Task: estimate the HSE06 (partly with r²SCAN force constants) + T-matrix and Boltzmann transport result for a Cd atom occupying a C lattice site in 4H-SiC (4H phase, C h-site, charge q = 0, 2 unpaired spins, defect density 1e20 cm⁻³, 300 K, BTE-RTA) (remark: the same calculation in r2SCAN missed its lab check; leaves out scattering by the defect's spin or reorientation; from a small supercell, whose images affect the defect strongly).
Answer: frequency up to which the spectral thermal conductivity integrates to 50% of κ_lat 3.9 THz and MFP below which phonons contribute 50% of the lattice thermal conductivity 230 nm

Task: estimate the r²SCAN + T-matrix and Boltzmann transport result for the Pt interstitial in GaAs (1e20 neutral defects per cm³ at 300 K, in the relaxation time approximation) (remark: this method missed its lab check; rough, as an atom is too loosely held to be harmonic).
Answer: frequency up to which the spectral thermal conductivity integrates to 50% of κ_lat 2.1 THz and MFP below which phonons contribute 50% of the lattice thermal conductivity 59 nm

Task: estimate the PBEsol (partly with r²SCAN force constants) + T-matrix and Boltzmann transport result for interstitial Fe in wurtzite GaN (P63mc) (charge +2, 4 unpaired electrons, no free-carrier scattering, 1e20 defects/cm³, 300 K, relaxation-time approximation) (remark: the same calculation in r2SCAN missed its lab check on dopants that give free carriers; the defect's scattering is probably a little low; leaves out scattering by the defect's spin or reorientation).
Answer: frequency up to which the spectral thermal conductivity integrates to 50% of κ_lat 1.7 THz and MFP below which phonons contribute 50% of the lattice thermal conductivity 1100 nm

Task: estimate the HSE06 (partly with r²SCAN force constants) + T-matrix and Boltzmann transport result for the N interstitial in InP (uncharged, spin moment 1 μ_B per defect, 1e20 defects per cm³, 300 K, single-mode relaxation time approximation) (remark: the same calculation in r2SCAN missed its lab check; leaves out scattering by the defect's spin or reorientation; from a small supercell, whose images affect the defect strongly; rough, as an atom is too loosely held to be harmonic).
Answer: frequency up to which the spectral thermal conductivity integrates to 50% of κ_lat 1.2 THz and MFP below which phonons contribute 50% of the lattice thermal conductivity 310 nm